First-principles data

Sr2NiPt3Si4 (P-4m2) was studied in r²SCAN, where its maximum ρλ over the transport axes equals 42.6 ×10⁻¹⁶ Ω m². CuAg9 (Cmmm) was studied in r²SCAN, where its maximum ρλ over the transport axes equals 9.26 ×10⁻¹⁶ Ω m². ZrFe4Ge2 (Pnnm) was studied in r²SCAN, where its maximum ρλ over the transport axes equals 26.5 ×10⁻¹⁶ Ω m² and its degree of spin polarization of the current equals 70 %. PaRuB4 (Cmmm) was studied in r²SCAN, where its maximum ρλ over the transport axes equals 39.7 ×10⁻¹⁶ Ω m². Within r²SCAN, La8CoRh2Au (P2/m) is found to have a maximum ρλ over the transport axes of 46.5 ×10⁻¹⁶ Ω m². Within r²SCAN+rVV10, 4Hc-TaSe2 (P63mc) is found to have a maximum ρλ over the transport axes of 146 ×10⁻¹⁶ Ω m² and a degree of spin polarization of the current of 17 %. Within r²SCAN, Sc2ZnIn5 (Amm2) is found to have a maximum ρλ over the transport axes of 18.3 ×10⁻¹⁶ Ω m². BaPd2Ga5 (Immm) was studied in r²SCAN, where its maximum ρλ over the transport axes equals 23.0 ×10⁻¹⁶ Ω m². Within r²SCAN, Rh13Al2 (P-1) is found to have a maximum ρλ over the transport axes of 15.9 ×10⁻¹⁶ Ω m². Ti5Ni4Ru (P4/mmm) was studied in r²SCAN, where its maximum ρλ over the transport axes equals 13.3 ×10⁻¹⁶ Ω m². SmRuSi (P4/nmm) was studied in r²SCAN, where its maximum ρλ over the transport axes equals 16.7 ×10⁻¹⁶ Ω m². Within r²SCAN, Y2ZnSi3 (Imm2) is found to have a maximum ρλ over the transport axes of 44.8 ×10⁻¹⁶ Ω m².